Calculated properties

yttrium scandium indium nitride (YSc5InN7) (R3m), substitutional Mn on the Sc site (site 2 of 5), 1 of 15 replaced by DD-PBE0 (remark: doubtful) -> calculated largest gap near E_F 0.676 eV
Co4Pd3Ni3 (P3m1), In substituting for Pd (site 1 of 3), 16.7% In by r²SCAN -> N(E) within ~0.4 eV of E_F 0.975 states/eV per atom, spin polarization near E_F -69.31 %, total spin moment per cell 21.39 μ_B, highest spin moment of any atom 2.147 μ_B
Co2PtNi3Al6 intermetallic (P2/m), (100)-oriented surface, film 6.1 angstroms in thickness by AM05 (remark: doubtful: it includes the strain energy of another functional's geometry) -> E_surf 2.16 J/m^2
MgZn3Se2Te2 (Cm) by WC (remark: doubtful: it includes the strain energy of another functional's geometry) -> ΔE_f -0.60 eV per atom